Calculated properties

Formula & Space group & System & Theory & Remark & Result \\
\hline
La2PtCu3 & Pmm2 & - & PBEsol & - & density of states within about 0.4 eV of the Fermi level 0.626 states/eV per atom \\
orthorhombic Ti6Te3Se & #38 & - & rVV10 & - & density of states within about 0.4 eV of the Fermi level 0.878 states/eV per atom; shear modulus (Hill average) 29.82 GPa; Young's modulus (Hill average) 74.69 GPa; highest zone-centre vibration of the computed cell 297.5 cm⁻¹; energy of mixing from Ti3Te2 and Ti3Se2 in the I4/mmm structure 5.933 meV/atom; Poisson's ratio (Hill average) 0.253 \\
monoclinic Y6AlGaSe4 & #12 & biaxially strained by +1.5% in the (001) plane & SCAN+rVV10 & - & density of states within about 0.4 eV of the Fermi level 0.243 states/eV per atom; energy relative to the unstrained cell 3.471 meV/atom; mean in-plane stress, positive in tension 1.615 GPa \\
monoclinic Ti2TaNbCu8 & #12 & - & GAM & - & density of states within about 0.4 eV of the Fermi level 0.514 states/eV per atom \\
tetragonal BaRh2GaAs & #107 & - & PBEsol & - & density of states within about 0.4 eV of the Fermi level 0.361 states/eV per atom \\
orthorhombic MnFePt2Ni4 & #21 & - & r²SCAN & - & density of states within about 0.4 eV of the Fermi level 0.786 states/eV per atom; spin polarisation near the Fermi level -56.88 %; highest zone-centre vibration of the computed cell 269.4 cm⁻¹; largest spin moment on one atom 3.766 μB; energy of mixing from FePtNi2 and MnPtNi2 in the I-4m2 structure -3.718 meV/atom \\
Zn3Ge3P3SbAs2 & Cm & - & PBEsol & - & density of states within about 0.4 eV of the Fermi level 0.089 states/eV per atom; highest zone-centre vibration of the computed cell 372.4 cm⁻¹; energy of mixing from ZnGePAs and ZnGePSb in the R3m structure 0.046 meV/atom \\
rhombohedral Sc2C & #166 & - & PBEsol & - & density of states within about 0.4 eV of the Fermi level 0.759 states/eV per atom \\
trigonal Zn3LaAl8 & #156 & using the Mg3LaAl8 cell parameters & r2SCAN-L & - & density of states within about 0.4 eV of the Fermi level 0.457 states/eV per atom \\
hexagonal HfMgB4 & #191 & superlattice with a 1 + 1 repeat & HSE06 & - & density of states within about 0.4 eV of the Fermi level 0.110 states/eV per atom \\
Ta4CoGe & I422 & - & r²SCAN & - & density of states within about 0.4 eV of the Fermi level 0.783 states/eV per atom; highest zone-centre vibration of the computed cell 290.7 cm⁻¹ \\
AlB2 & P6/mmm & - & HSE06 & - & density of states within about 0.4 eV of the Fermi level 0.108 states/eV per atom \\
monoclinic Nb4AsP3 & #8 & - & r²SCAN & - & density of states within about 0.4 eV of the Fermi level 0.239 states/eV per atom \\
orthorhombic Ti2CoRuPt2Al2 & #21 & - & rSCAN & - & density of states within about 0.4 eV of the Fermi level 0.418 states/eV per atom; spin polarisation near the Fermi level 7.34 %; largest spin moment on one atom 1.620 μB \\
monoclinic Zr2HfNbSe8 & #12 & - & optB88-vdW & - & density of states within about 0.4 eV of the Fermi level 0.361 states/eV per atom \\
tetragonal LiCuHgPbTe4 & #82 & - & r2SCAN+SOC & - & density of states within about 0.4 eV of the Fermi level 0.240 states/eV per atom; energy of mixing from Cu2HgPbTe4 and Li2HgPbTe4 in the I-42m structure -2.186 meV/atom \\
SrAg2GeSi & Fmm2 & - & HSE06 & - & density of states within about 0.4 eV of the Fermi level 0.266 states/eV per atom \\
monoclinic Hf2Zr2Se5Te3 & #6 & - & vdW-DF-cx & - & density of states within about 0.4 eV of the Fermi level 0.212 states/eV per atom \\
orthorhombic Y2Mn3NiGe4 & #21 & - & r²SCAN & doubtful: the cell isn't fully relaxed & density of states within about 0.4 eV of the Fermi level 0.600 states/eV per atom; spin polarisation near the Fermi level -17.38 %; largest spin moment on one atom 3.497 μB; energy of mixing from YMn2Ge2 and YNi2Ge2 in the I4/mmm structure 35.07 meV/atom \\
orthorhombic LuTi2AlGa3 & #42 & - & r2SCAN+SOC & - & density of states within about 0.4 eV of the Fermi level 0.741 states/eV per atom; energy of mixing from LuTi2Ga4 and LuTi2Al4 in the I4/mmm structure -2.904 meV/atom \\
Ta5Ni & P2/m & - & PBEsol & - & density of states within about 0.4 eV of the Fermi level 0.993 states/eV per atom; highest zone-centre vibration of the computed cell 195.8 cm⁻¹ \\
Fe3Pt2Pd & P4/mmm & - & PBEsol+SOC & - & density of states within about 0.4 eV of the Fermi level 0.817 states/eV per atom; largest spin moment on one atom 2.941 μB; largest orbital moment on one atom, in size 0.069 μB \\
monoclinic Al2Nb4MoW5 & #8 & - & HSEsol & - & density of states within about 0.4 eV of the Fermi level 0.533 states/eV per atom; energy of mixing from AlNb2Mo3 and AlNb2W3 in the Cmmm structure 5.561 meV/atom \\
monoclinic ZrV2Mo3 & #10 & - & r²SCAN & - & density of states within about 0.4 eV of the Fermi level 0.989 states/eV per atom; highest zone-centre vibration of the computed cell 272.3 cm⁻¹ \\
Zr2TaRu6Al3 & Cmmm & on the lattice of Zr2TaRu6In3 & HSE06 & - & density of states within about 0.4 eV of the Fermi level 0.304 states/eV per atom \\
Rb2TaF4 & Fmmm & - & r²SCAN & - & density of states within about 0.4 eV of the Fermi level 0.764 states/eV per atom \\
monoclinic BeZn2Ge3As6 & #5 & - & optPBE-vdW & - & density of states within about 0.4 eV of the Fermi level 0.097 states/eV per atom \\
tetragonal PdPtNi8 & #83 & - & AM05 & - & density of states within about 0.4 eV of the Fermi level 1.528 states/eV per atom; spin polarisation near the Fermi level -62.50 %; largest spin moment on one atom 0.676 μB \\
trigonal Ga6N3PAs2 & #157 & - & PBEsol & - & density of states within about 0.4 eV of the Fermi level 0.115 states/eV per atom; shear modulus (Hill average) 47.94 GPa; Young's modulus (Hill average) 124.3 GPa; elastic constant C11 157.0 GPa; elastic constant C12 75.71 GPa; elastic constant C13 57.90 GPa \\
NiRh3Zr8 & P422 & - & PBEsol & - & density of states within about 0.4 eV of the Fermi level 1.212 states/eV per atom; shear modulus (Hill average) 19.69 GPa; Young's modulus (Hill average) 56.39 GPa; highest zone-centre vibration of the computed cell 225.5 cm⁻¹; energy of mixing from RhZr2 and NiZr2 in the I4/mcm structure -3.183 meV/atom; Poisson's ratio (Hill average) 0.432 \\
Zr6Al2GaC3 & C2/m & - & BEEF-vdW & - & density of states within about 0.4 eV of the Fermi level 0.407 states/eV per atom; energy of mixing from Zr2GaC and Zr2AlC in the R-3m structure 3.659 meV/atom \\
C16 Zr2Ni & #140 & - & HSE06 & - & density of states within about 0.4 eV of the Fermi level 0.741 states/eV per atom \\